Compound & Symmetry & Case & Method & Remark & Substitution energy [eV] \\
\hline
antiperovskite Sr3SnO & Pm-3m & Te substituting for Sn, 1 in 8 & DFT (PBEsol) & doubtful & -0.33 \\
BaNb₇O₉ & P4/mmm & Zn_Nb center (site 3 of 3), sublattice concentration 1/14 & BEEF-vdW & doubtful: it includes the strain energy of another functional's geometry & 2.37 \\
VTeSe₄ & C2/m & Sb_Te center, sublattice concentration 1/6 & r2SCAN meta-GGA & doubtful: it includes the strain energy of another functional's geometry & -0.76 \\
L12 TaCo3 & Pm-3m & Re substituting for Co, 1 in 24 & r2SCAN meta-GGA & doubtful: it includes the strain energy of another functional's geometry & 0.66 \\